RbMnO4 (Pnma); DFT-r2SCAN; DOS effective mass m_d* of the conduction band: 5.6 m_e; effective density of states in the conduction band at 300 K: 3.4e+20 cm^-3; energy separation between the two lowest conduction bands: 0.00 eV; m_h: 7.8 m_e; m_dh*: 12 m_e; VB effective density of states at 300 K: 1e+21 cm^-3
C14H14N2O2S (P-1); r2SCAN+rVV10; DOS effective mass m_d* of the conduction band: 3.8 m_e; effective density of states in the conduction band at 300 K: 1.9e+20 cm^-3; energy separation between the two lowest conduction bands: 0.10 eV; m_h: 8.9 m_e; m_dh*: 11 m_e; VB effective density of states at 300 K: 9e+20 cm^-3
Sr3BCNCl2 (Pnma); DFT-r2SCAN; DOS effective mass m_d* of the conduction band: 0.71 m_e; effective density of states in the conduction band at 300 K: 1.5e+19 cm^-3; energy separation between the two lowest conduction bands: 0.04 eV; m_h: 4.2 m_e; m_dh*: 5.3 m_e; VB effective density of states at 300 K: 3.1e+20 cm^-3
PbCdO3 (Pnma); DFT-r2SCAN; DOS effective mass m_d* of the conduction band: 0.13 m_e; effective density of states in the conduction band at 300 K: 1.2e+18 cm^-3; energy separation between the two lowest conduction bands: 2.86 eV; m_h: 4.7 m_e; m_dh*: 7.7 m_e; VB effective density of states at 300 K: 5.3e+20 cm^-3
Rb4Mn3SnCl12 (Im-3m); r2SCAN+U+rVV10; DOS effective mass m_d* of the conduction band: 3.4 m_e; effective density of states in the conduction band at 300 K: 1.5e+20 cm^-3; E(next same-spin CB) − E(lowest CB): 0.00 eV; m_h: 2.2 m_e; m_dh*: 2.6 m_e; VB effective density of states at 300 K: 1e+20 cm^-3
CsK2IrH6 (Fm-3m); DFT-r2SCAN; DOS effective mass m_d* of the conduction band: 2.1 m_e; effective density of states in the conduction band at 300 K: 7.8e+19 cm^-3; energy separation between the two lowest conduction bands: 0.20 eV; m_h: 27 m_e; m_dh*: 46 m_e; VB effective density of states at 300 K: 7.8e+21 cm^-3
CoTe6O13 (P-1); r2SCAN+U; DOS effective mass m_d* of the conduction band: 7.8 m_e; effective density of states in the conduction band at 300 K: 5.5e+20 cm^-3; E(next same-spin CB) − E(lowest CB): 0.02 eV; m_h: 23 m_e; m_dh*: 10 m_e; VB effective density of states at 300 K: 8.1e+20 cm^-3
Cs3Rb4NaCl8 (R-3m); r2SCAN+rVV10; DOS effective mass m_d* of the conduction band: 0.44 m_e; effective density of states in the conduction band at 300 K: 7.3e+18 cm^-3; energy separation between the two lowest conduction bands: 0.68 eV; m_h: 5.7 m_e; m_dh*: 16 m_e; VB effective density of states at 300 K: 1.6e+21 cm^-3